clean cation-polar (A) GaAs(111)-2×2 surface, neutral O atom on As's site, 1.66 nm² cell by r²SCAN+rVV10 => Bader atomic charge of O in layer 6 -1.30 e
luzonite Ga3AlAs4, O_i center, an ordered alloy by DFT-r2SCAN => Q_Bader(O), q = 0 -1.44 e, Q_Bader(O), q = -2 -1.49 e